{"compound": "tetragonal CuHg2InTe4", "space_group": "I-42m", "method": "PET-OMAD-S (machine-learned potential)", "formation energy from the elements [eV per atom]": -0.17}
{"compound": "monoclinic silicon", "space_group": "C2/m", "system": "at 0.5 GPa", "measured": "Si (Fd-3m) at ambient pressure: density 2.34 g/cm³ (approximate)", "method": "DFT (r2SCAN)", "lattice parameter along the a axis [angstrom]": 13.80, "unit cell dimension b [angstrom]": 3.839, "unit cell dimension c [angstrom]": 6.323, "mass density [g/cm3]": 2.244, "mean nearest-neighbour distance [angstrom]": 2.334, "shortest center-to-vertex distance in the Si coordination polyhedron [angstrom]": 2.312}
{"compound": "NbAlN2", "space_group": "I41/amd", "method": "PBEsol+DMFT", "theoretical Eg [eV]": 0.00}
{"compound": "Nb3MoS8", "space_group": "R3m", "method": "r2SCAN+D3(BJ)", "lowest Γ-point phonon frequency excluding acoustic modes (imaginary reported as negative) [cm^-1]": 73.99}
{"compound": "tetragonal MoCo", "space_group": "P4/mmm", "method": "r2SCAN+rVV10", "DOS within ~0.2 eV of EF [states/eV per atom]": 0.561, "Fermi velocity averaged over the Fermi surface [10⁵ m/s]": 5.970}
{"compound": "rhombohedral ordered Cd0.6Hg0.4S", "space_group": "R3m", "method": "CAM-B3LYP", "theoretical Eg [eV]": 3.59}
{"compound": "scheelite-type BaWO4", "space_group": "I41/a", "system": "at 6 GPa", "method": "DFT (r2SCAN)", "atomic volume [Å³/atom]": 15.5}
{"compound": "Tl2SBr2Cl4", "space_group": "I4/mmm", "method": "LAK", "atomic volume [Å³/atom]": 28.3}
{"compound": "monoclinic BaSrTiSe4", "space_group": "P21/m", "method": "DFT-PBEsol", "hole eff. mass (directional harmonic avg.) [m_0]": 0.867, "arithmetic mean of the Voigt and Reuss shear moduli [GPa]": 9.54, "Hill Young's modulus EH [GPa]": 26.04, "Poisson's ratio (Hill)": 0.364, "longitudinal acoustic velocity (polycrystalline average) [km s⁻¹]": 3.045, "polycrystalline transverse sound velocity [km s⁻¹]": 1.407}
{"compound": "orthorhombic TaNb5", "space_group": "Cmmm", "method": "hybrid DFT (HSE06)", "DOS within ~0.2 eV of EF [states/eV per atom]": 1.191}
{"compound": "monoclinic LaScTa2O8", "space_group": "C2", "system": "-3% biaxial strain in the (100) plane, other dimensions held", "method": "hybrid DFT (HSE06)", "theoretical Eg [eV]": 5.41}
{"compound": "L12 Mn3Ge", "method": "DFT-PBEsol", "remark": "without LO-TO splitting", "highest phonon wavenumber at q = 0 (without LO–TO splitting) [cm^-1]": 306}
{"compound": "Cr3Si-type Nb3Rh", "system": "+1.5% biaxial strain in the (001) plane, other dimensions held", "method": "DFT-PBEsol", "remark": "without LO-TO splitting", "highest phonon wavenumber at q = 0 (without LO–TO splitting) [cm^-1]": 281}
{"compound": "orthorhombic ordered TlAuSe1.5S0.5", "space_group": "Amm2", "system": "-1.2% uniaxial strain along [010]", "method": "DFT (r2SCAN)", "lattice parameter along the a axis [angstrom]": 3.627, "unit cell dimension b [angstrom]": 10.77, "unit cell dimension c [angstrom]": 11.05, "mass density [g/cm3]": 8.245, "mean nearest-neighbour distance [angstrom]": 2.679, "shortest center-to-vertex distance in the S coordination polyhedron [angstrom]": 2.395}
{"compound": "CuAgIn4", "space_group": "P4/mmm", "method": "DFT-PBEsol", "lowest Γ-point phonon frequency excluding acoustic modes (imaginary reported as negative) [cm^-1]": 69.97}
{"compound": "monoclinic ReMo2S3Se2Te", "space_group": "Cm", "method": "r2SCAN+rVV10", "atomic volume [Å³/atom]": 20.2}